{"formula": "FER-type SiO2 at 264 K and 3.5 bar", "xc": "PBE-D3(BJ)", "energy relative to quartz [kJ/mol per T]": 10.3}